First-principles data

Calculations on TlAcI<sub>4</sub> in C2/m, No. 12 with r2SCAN+rVV10 shifted to the HSE06 gap yield a refractive index at 589 nm (perpendicular to the bc plane) of 2.10, a refractive index at 589 nm (along b) of 2.16 and a refractive index at 589 nm (along c) of 2.21.
With r2SCAN shifted to the HSE06 gap, we obtain for LaBeThN<sub>3</sub> in P2<sub>1</sub>/m, No. 11 a refractive index at 589 nm (along c) of 2.82, a refractive index at 589 nm (perpendicular to the bc plane) of 2.91 and a refractive index at 589 nm (along b) of 3.02.
Calculations on Cs<sub>3</sub>CePm<sub>3</sub>S<sub>8</sub> in R-3m, No. 166 with r2SCAN+rVV10 shifted to the HSE06 gap yield a refractive index at 589 nm (across c) of 2.35 and a refractive index at 589 nm (along c) of 2.14.
With r2SCAN+rVV10 shifted to the HSE06 gap, we obtain for C<sub>6</sub>H<sub>14</sub>Cl<sub>2</sub>Na<sub>2</sub>O<sub>9</sub>S<sub>2</sub> in C2/c, No. 15 a refractive index at 589 nm (at 14° from a) of 1.55, a refractive index at 589 nm (along b) of 1.56 and a refractive index at 589 nm (at 27° from c) of 1.62.
Calculations on Y<sub>2</sub>NiPtO<sub>6</sub> in P2<sub>1</sub>/c, No. 14 with r2SCAN+U shifted to the HSE06 gap yield a refractive index at 589 nm (at 45° from c) of 2.29, a refractive index at 589 nm (at 10° from a) of 2.32 and a refractive index at 589 nm (along b) of 2.36.
Calculations on NaTlZrCl<sub>6</sub> in P-31c, No. 163 with r2SCAN+rVV10 shifted to the HSE06 gap yield a refractive index at 589 nm (across c) of 1.89 and a refractive index at 589 nm (along c) of 1.90.
With r2SCAN+rVV10 shifted to the HSE06 gap, we obtain for CsRbSe2 in P-62m a refractive index at 589 nm (across c) of 1.87 and a refractive index at 589 nm (along c) of 2.16.
Calculations on KMgAlSb<sub>2</sub> in C2/m, No. 12 with r2SCAN+rVV10 shifted to the HSE06 gap yield a refractive index at 589 nm (at 53° from c) of 3.39, a refractive index at 589 nm (along b) of 3.55 and a refractive index at 589 nm (at 20° from a) of 3.75.